Simulation summary

* substitutional H on an O site in amorphous indium silicon oxide (In/Si = 5/1), EF − E_CBM = 0, vs. ½O2 and ½H2: HSE06 hybrid DFT (remark: a learned potential made the glass; not checked against measurements) σ(E_f) over sites, q = +1 0.42 eV
* interstitial H in amorphous In-Sb oxide (In:Sb = 5:1), Fermi level at the conduction band minimum, against ½H2: DD-PBE0 (remark: a learned potential made the glass; not checked against measurements; some of its traps are shallow in r2SCAN, and may ionise in a larger cell) σ(E_f) over sites, q = -1 0.38 eV
* an O vacancy holding one H in amorphous In-Ga-Mg oxide (In:Ga:Mg = 1:1:1), Fermi level at the conduction band minimum, against ½O2 and ½H2: HSE06 hybrid DFT (remark: a learned potential made the glass; not checked against measurements) σ(E_f) over sites, q = +1 0.40 eV
* amorphous indium yttrium oxide (In:Y = 5:1 in atomic ratio) with interstitial hydrogen, EF at the CBM, referenced to ½H2: HSE06 (relaxed in HSE06) (remark: a learned potential made the glass; not checked against measurements; some of its traps are shallow in r2SCAN, and may ionise in a larger cell) σ(E_f) over sites, q = -1 0.32 eV
* Cl_O in amorphous Ga-Zn oxide (Ga:Zn = 1:2), EF − E_CBM = 0, vs. ½Cl2 and ½O2: HSE06 hybrid DFT (remark: a learned potential made the glass; not checked against measurements; some of its traps are shallow in r2SCAN, and may ionise in a larger cell) σ(E_f) over sites, q = -1 0.59 eV
* substitutional H on an O site in amorphous indium tantalum oxide (In/Ta = 5/1), EF − E_CBM = 0, vs. ½O2 and ½H2: HSE06 hybrid DFT (remark: a learned potential made the glass; not checked against measurements; single trapped electrons weren't searched, and may be lower in hybrids; at some sites another trap is over 1 eV lower) σ(E_f) over sites, q = -1 0.64 eV
* interstitial F in amorphous In-Ga-Zn oxide (In:Ga:Zn = 2:3:1), Fermi level at the conduction band minimum, against ½F2: DD-PBE0 (remark: a learned potential made the glass; not checked against measurements) σ(E_f) over sites, q = -1 0.28 eV